| compound | symmetry | case | method | remark | length of lattice vector a [Å] |
|---|---|---|---|---|---|
| Au | Cmcm | ε_biaxial = +0.8%, strain plane (11-20) | DFT-PBE | doubtful | 2.871 |